DFT results

DFT (r2SCAN) gives cesium cobalt hydride (Cs$_2$CoH$_7$) in P-42m, no. 111 a calculated band gap of 1.4 eV.
r2SCAN+D4 predicts that gold chloride (AuCl) in Ibam, no. 72 has an energy of formation of -0.3 eV/atom. In the lab, AuCl (I41/amd) shows a formation enthalpy of -34.7 kJ/mol (298.15 K).